Computed values

ThCaSe2 in #160 by r2SCAN meta-GGA => mass density 6.77 g/cm^3, cohesive energy 5.22 eV/atom, DOS(EF) 0.09 per eV per atom
Y2La3C in #194 by DFT (PBEsol) => magnetic moment 0.0 μB per atom